Calculations on gaseous WOBr3 (name: tribromooxotungsten) with binary-encounter-Bethe (BEB) theory on G0W0 levels//ωB97X-D3(BJ) (remark: not checked against measurements) yield a 70 eV total electron ionisation (EI) cross-section of 18.5 Å², a 100 eV total electron ionisation (EI) cross-section of 17.6 Å², a 200 eV total electron ionisation (EI) cross-section of 13.6 Å², a 500 eV total electron ionisation (EI) cross-section of 7.82 Å² and a 1000 eV total electron ionisation (EI) cross-section of 4.70 Å².
Calculations on Si–Si bond cleavage in the silicon cluster model SiF3-SiF3 by HF in water (3 additional explicit H₂O, etchant at 1 mol L⁻¹, associative reaction path) with ωB97M-V/C-PCM//B3LYP-D4 (remark: this method missed its lab check; in ωB97M-V/SMD it lies below a neighboring minimum, so is no barrier from that side) yield a third transition-state free energy at 25 °C for silicon–oxygen bond formation with hydrogen transfer, referenced to infinitely separated reactants of 14.3 kJ mol⁻¹.
Calculations on a C atom (in C9H24HfN3; bonded to 3 H and N; one of 3 alike) of the adsorbed product of the step Hf(NEtMe)4 → Hf(NEtMe)3* + NEtMe* on bare TiN(100) (coverage 0.86 per nm²) with r2SCAN ΔSCF on r2SCAN+rVV10 geometries (remark: not checked against measurements; the product may have lower forms) yield an initial-state part of the C 1s shift (relative to C bonded to 3 H and N in gaseous Hf(NEtMe)4, a mean over 4 such atoms, after adding the adsorbate-free surface's work function) of 0.58 eV.
Calculations on the band of the Hf-O stretch of OH bonded to two Hf (mixed with the bend of OH bonded to two Hf; the higher in wavenumber of 2 such; one mode per cell) at the reacting site before the step O-H* + O-Hf(OH)3* → (O)2Hf(OH)2* + H2O (earlier: HfCl4 binds at O-H and loses Cl as HCl, then H2O replaces the grafted group's Cl with OH, releasing HCl (three times)) on hydroxylated monoclinic HfO2(-111), with 2.3 terminal OH and 2.3 bridging OH per nm² (1.3 nm² cell) with rev-vdW-DF2 (remark: such values missed their lab check in r2SCAN+rVV10; less sure, as it couples to atoms that were held) yield a harmonic frequency of 496 1/cm.
With r2SCAN ΔSCF on r2SCAN+rVV10 geometries, we obtain for a Cl atom (bonded to Nb; Cl-Nb 2.33 Å; one of 4 alike) of intact adsorbed NbCl5 on OH/H-terminated Si(100)-(2×1) (one of each per dimer, all OH on the same side of the dimer row) (0.85 nm⁻² coverage) (remark: not checked against measurements; the surface is metastable, as it has a lower form) an initial-state effect on the chlorine 2p3/2 binding-energy shift with respect to Cl bound to Nb in gas-phase NbCl5, an average over 5 such atoms of -1.07 eV.
With RPBE//r2SCAN+rVV10, we obtain for the etch step *GaCl + HCl(g) → *GaCl-Cl + H (on 1 As), where Cl is shared with In (HCl splitting its H-Cl bond; once the site has reacted with 1 HCl) on clean In0.5Ga0.5As(110) (periodic slab with a lateral area of 1.46 nm²) (remark: not checked against measurements; a barrierless path may exist; the alloy is an ordered stand-in; the molecule first splits at other atoms) an activation barrier from an intermediate of 0.55 eV, a barrier height relative to the separated reactants of 0.22 eV and an Ea,rev (from an intermediate) of 0.44 eV.
Calculations on cyclo[C(CH)CHCHCHCH]* on Si-terminated HfSi(210) (b < c < a setting) with r2SCAN+rVV10//rev-vdW-DF2 (remark: the same calculation in rev-vdW-DF2 missed its lab check) yield a formation energy w.r.t. CH4(g) + H2(g) of 6.91 eV.
Calculations on an O atom (bonded to 1 Ga and 2 Zn at 1.81 to 1.94 Å) in amorphous multicomponent oxide with In, Ga and Zn cations in a mole ratio of 1:3:6 (pristine, quenched model 7) with LAK on r2SCAN geometries (remark: such values missed their lab check; a learned potential made the glass) yield an oxygen-17 quadrupolar coupling C_Q of 4.06 MHz.
With HSE06 ΔSCF on r2SCAN geometries, we obtain for an In atom (with a share of the trapped electrons; neighbours O at 2.09, 2.11 and 2.25 Å; nearest metal In at 2.89 Å; 1.64 Å from the defect) at an O vacancy (charge 0; the missing O was bonded to 3 In; nearest metals In at 1.6 Å, In at 1.9 Å, In at 2.3 Å, In at 3.3 Å and In at 3.5 Å) in amorphous In-Ga-O with In:Ga = 2:1 (remark: not checked against measurements; a learned potential made the glass) a ΔEB(In 3d) with respect to the pristine-film In average of -0.42 eV.
With LAK on r2SCAN geometries, we obtain for an O atom (bonded to 3 Ga and 1 Zn; 3.43 Å from the defect) at an O vacancy holding two H (charge +2; as one H on metal and a hydroxyl; the missing O was bonded to 2 Ga and 1 Zn; nearest metals Ga at 1.8 Å, Ga at 1.9 Å, Zn at 3.2 Å, Ga at 3.4 Å and Ga at 3.5 Å) in amorphous Ga-Zn oxide (Ga:Zn = 2:1) (remark: such values missed their lab check; a learned potential made the glass) an oxygen-17 quadrupolar coupling C_Q of 2.75 MHz.
Calculations on the Mn interstitial in ZrPbO3 (Pbam) (under the most favourable growth conditions for the dopant, Δμ_Mn = -1.7 eV relative to the elemental phase) with r2SCAN with HSE06 band edges (remark: a lower state may be missing; an unsure finite-size correction; not checked against measurements) yield a formation energy (charge -5, Fermi level at VBM) of 22.36 eV.
With r²SCAN, we obtain for polar orthorhombic (Pca2_1) Hf0.5Zr0.5O2, Sr on 3.12% of cation sites, compensating O vacancies on 1.56% of O sites, uncompensated O vacancies on 1.56% of O sites (zero external stress, one special quasi-random Zr16Hf15SrO62 cell, domain-wall-free switching with interchange of the spacer and polar layers) (remark: the same calculation in r2SCAN+rVV10 missed its lab check; real films switch at far lower fields) a homogeneous-switching coercive field from the path's steepest slope, forward of 9.9 MV/cm and a theoretical intrinsic coercivity from the steepest slope of the polarization-reversal path, backward of 8.6 MV/cm.
Calculations on the B interstitial in MoSi2 (I4/mmm) (energetically preferred site, surrounded by 4 Si and 4 Mo, B chemical potential from rhombohedral α-B) with r2SCAN+rVV10 on rescaled r2SCAN geometries (remark: not checked against measurements) yield a solution energy without ZPE correction of 2.08 eV.
With rev-vdW-DF2, we obtain for the reaction Si3H8* + F* → SiH3SiH2SiH2* + HF* on Ru/Si-terminated CsCl-type RuSi(110) precovered with 12.3 F per nm² (simulation cell of 0.97 nm² in the surface plane) (remark: this method missed its lab check on clean surfaces' barriers; the surface itself rearranges; the layer rearranges into a lower form than its reference; an adsorbed state may be short-lived; it may split as it lands; the layer has a lower arrangement that the search missed; the barrier may be too high, as the path starts above the reactants' lowest state; may include a further rebuilding of the surface) an activation barrier from reactants adsorbed at infinite separation of 1.69 eV.
With r²SCAN, we obtain for RuO2 (P4_2/mnm) (rutile type, tensile loading in the [100] direction, transverse and shear stresses relaxed) (remark: run without spin, though a magnetic state lies lower at the highest stress) a lateral strain normal to both the tensile axis and [010] at 15% elongation of -1.3 %.
With HSE06, we obtain for the Si-N pair (Si(Ga)–N(As)) in GaAs (charge 0, spin 1/2, about Cs symmetry, nucleus: Ga with 1 N at 2.14 Å and 3 As at 2.49 to 2.52 Å, 3.3 Å from the atom with the most spin) (remark: this charge is never the stable one; probably depends on the cell's size) a N↑ − N↓ in the atom's Voronoi cell of 0.040 electrons, a PAW-sphere s spin population of the atom of 0.010 electrons, a PAW-sphere p spin population of the atom of 0.014 electrons and a d contribution to the site's PAW-sphere spin magnetisation of 0.001 electrons.
With HSE06, we obtain for the Ta interstitial in Si2CN4 (Aea2) (Δμi = 0 for all elements, relative to the elemental phases) (remark: a lower state may be missing; a hybrid suits this metal reservoir poorly; not checked against measurements) a defect formation enthalpy with the Fermi energy at midgap of 2.33 eV, a q minimizing the formation energy E_f(q) at EF = Eg/2 above the VBM of -1 e, a formation energy (charge +4, Fermi level at VBM) of -2.29 eV, a formation energy (charge +3, Fermi level at VBM) of -2.20 eV, a formation energy (charge +2, Fermi level at VBM) of -1.62 eV and a formation energy (charge +1, Fermi level at VBM) of -0.15 eV.
With ωB97M-V/SMD//B3LYP-D4, we obtain for the second intermediate in the aqueous cleavage of the Ge-O bond of GeF3-OSi(OH)3 (a cluster model of a silicate of Ge) by H3PO4 (3 further explicit waters, etchant at 1 mol/L, associative path; at this point: adduct) a Wiberg bond index of the Ge–O bond to the leaving group of 0.72, a q_IAO(central Ge) of 1.91 e and an IAO-derived partial atomic charge on the O being displaced of -0.98 e.
With r²SCAN, we obtain for F on O's site next to a vacancy of Ga in beta-Ga2O3 (C2/m) (on the Ga site with 4 O neighbours at a mean 1.84 Å and the O site with 3 Ga neighbours at a mean 1.91 Å, net spin 3 μB at charge +1 and 2 μB at charge 0, in a metastable form at charge 0) (remark: the spin is unsure; from an extrapolated curve; such barriers missed their lab check, and real ones can be far lower) a Marcus barrier for electron capture in charge state +1 of 0.86 eV.
With r²SCAN, we obtain for an In atom (bonded to 5 O; 3.91 Å from the defect) at an O vacancy (charge 0; the missing O was bonded to 3 In and 1 Zn; nearest metals In at 1.9 Å, In at 2.2 Å, Zn at 2.5 Å, In at 2.6 Å and Ga at 3.2 Å) in amorphous multicomponent oxide with In, Ga and Zn cations in a mole ratio of 4:1:1 (remark: not checked against measurements; a learned potential made the glass; with the core hole its sign may differ) an initial-state In 1s core-level binding energy shift relative to the In average in the defect-free film of -0.12 eV and an In 1s binding energy shift without final-state effects, relative to the same atom in the absence of the defect of -0.20 eV.
With r²SCAN, we obtain for one Br atom captured by the Al monovacancy in Al3Ru2 (I4/mmm) (lowest in energy of the symmetry-distinct Al sites) (remark: not checked against measurements; the small cell strains the interstitial, raising its energy) a base-10 logarithm of the number of vacancies per host atom needed to bind half of the bromine atoms at 100 °C of -82.3, a base-10 logarithm of the number of vacancies per host atom needed to bind half of the bromine atoms at 400 °C of -45.9 and a base-10 logarithm of the number of vacancies per host atom needed to bind half of the bromine atoms at 800 °C of -29.0.
With r2SCAN+rVV10, we obtain for polar orthorhombic (Pca21) Hf0.5Zr0.5O2 with Ce on 12.5% of the cation sites ((111) film at -2% biaxial strain, one quasi-random Hf14Zr14Ce4O64 cell, uniform polarization reversal through the tetragonal structure) a mean displacement of the anion sublattice relative to the cation sublattice of 0.563 Å and a path-averaged effective charge of an anion of -1.95 e.
Calculations on Cl on O's site next to a vacancy of O in cubic Y2O3 (Ia-3) (in the lowest form on its migration path) with r²SCAN (remark: a rival form or path lies close; not checked against measurements) yield a lowest principal value of the defect elastic dipole, q = +1, Fermi energy at the valence-band maximum (expansion positive) of 6.7 eV, an intermediate principal value of the elastic dipole tensor (positive = expansive) for charge state +1, Fermi level at the VBM of 12.1 eV and an elastic dipole tensor, max. principal value (q = +1, EF at VBM, > 0 for expansion) of 20.9 eV.
Calculations on an O atom (bonded to 1 In and 2 Ga at 1.81 to 2.10 Å) in amorphous In-Ga-O with In:Ga = 1:2 (pristine, quenched model 4) with LAK on r2SCAN geometries (remark: such values missed their lab check; a learned potential made the glass) yield an oxygen-17 quadrupolar coupling C_Q of 5.43 MHz.
With HSE06, we obtain for the La-C pair (La(Al)–C(O)) in alpha-Al2O3 (R-3c) (charge +1, spin 1/2, about C1 symmetry, nucleus: Al with 5 O at 1.83 to 1.98 Å and 1 C at 2.26 Å, 2.26 Å from the atom with the most spin) (remark: this charge is never the stable one; the isotropic part lacks core polarization) a ²⁷Al principal hyperfine constant Aii (smallest in magnitude) of 60.1 MHz, an intermediate-magnitude principal component of A(²⁷Al) of 60.7 MHz and a largest-magnitude principal value of the ²⁷Al hyperfine tensor of 84.9 MHz.
With PBEsol ΔSCF on r2SCAN+rVV10 geometries, we obtain for a Hf atom (bonded to 4 I, and to Co and 3 Si of the surface) of intact adsorbed HfI4 on bare CoSi2(111), ending in a Si-Co-Si trilayer (coverage 0.91 per nm²) (remark: its lab check passed, but had no case like this; its calibration, in a metal, may not carry over; at best metastable, as a reacted form is lower; less sure for a transition metal in a compound) a Hf 4f7/2 binding energy (referenced to the Fermi level, calibrated to one measured line) of 15.66 eV.
With HSE06 on r2SCAN geometries, we obtain for an O atom (bonded to 3 In and 1 Zn; 3.74 Å from the defect) at interstitial H (charge -1; as H on metal; nearest metals In at 1.9 Å, In at 1.9 Å, In at 3.1 Å, In at 3.3 Å and Zn at 3.4 Å) in amorphous In-Zn-O with In:Zn = 5:1 (remark: such values missed their lab check; a learned potential made the glass; usually not the lowest form at this charge) an oxygen-17 quadrupolar coupling C_Q of 3.19 MHz.
Calculations on a Zn atom (bonded to 4 O and 1 H; to 4 O without the defect; 1.75 Å from the defect) at an O vacancy holding one H (charge -1; as H on metal; the missing O was bonded to 1 Ga and 2 Zn; nearest metals Zn at 1.6 Å, Ga at 1.7 Å, Zn at 2.1 Å, Zn at 3.2 Å and Ga at 3.3 Å) in amorphous multicomponent oxide with In, Ga and Zn cations in a mole ratio of 1:1:2 with HSE06 on r2SCAN geometries (remark: such values missed their lab check; a learned potential made the glass; it may ionize in a larger cell; metals trap two of the electrons, and in HSE06 such forms are almost never as stable as charge +1) yield a QCC C_Q for Zn-67 of -8.3 MHz.
With harmonic transition-state theory on rev-vdW-DF2, we obtain for the AlH(CH3)2* + CuCl* → AlH(CH3)2Cl* + Cu* step on the (101) facet of θ-phase CuAl2 with Al/Cu termination (remark: this method missed its lab check on barriers; further bonds break past the saddle) a log10 of the forward rate coefficient in s⁻¹ per surface site at 200 °C, for unit coverages of the reactants of 10.3, a log10 of the forward rate coefficient in s⁻¹ per surface site at 300 °C, for unit coverages of the reactants of 10.7 and a log10 of the forward rate coefficient in s⁻¹ per surface site at 400 °C, for unit coverages of the reactants of 10.9.
Calculations on one impact of a neutral 50 eV Ar atom on bare Si0.5Ge0.5(100), with buckled dimers (p(2×2)) (incident at 55° from the normal, on a line that passes 1.65 Å from Ge at the top and 1.99 Å from Ge 1.5 Å below the top, slab at 0 K, depths below the host's highest atom, negative above it) with r2SCAN molecular dynamics (remark: one trajectory, not a mean) yield a projectile depth at 26.7 fs of -1.15 Å, a projectile depth at 31.1 fs of -0.93 Å, a projectile depth at 42.9 fs of -0.51 Å, a projectile depth at 50.1 fs of -0.54 Å, a projectile depth at 75.9 fs of -1.44 Å and a projectile depth at 96.2 fs of -2.69 Å.
With DD-r2SCAN, we obtain for the Zn-B pair (Zn(Ga)–B(Ga)) in GaN (most stable configuration of each charge state) (remark: not checked against measurements) a (0/-1) acceptor level above the valence band of 0.88 eV, a pressure dependence of the (0/-1) level above EV, d(ET − EV)/dP of -40 meV/GPa and a d[EC − ε(0/-1)]/dP of 78 meV/GPa.
Calculations on dissolved W in NbAl3 (I4/mmm) (rich limits set by the pure elements or spontaneous vacancies, ignoring other compounds) with PBEsol on r2SCAN geometries (remark: the same calculation in r2SCAN missed its lab check; this route is in doubt) yield an activation energy for Al-vacancy-mediated diffusion at equilibrium under Nb-rich conditions, referenced to the most stable site of 2.98 eV and a Q (V_Al mechanism, equilibrium, Al-rich, from the most stable site) of 5.81 eV.